DFT results

crystal; space group; system; theory; total energy per atom referenced to zero strain [meV atom⁻¹]; longitudinal stress in uniaxial tension (+) or compression (−) [GPa]
zinc-blende CdS; F-43m; +1% uniaxial strain along [001]; rVV10; 0.174; 0.243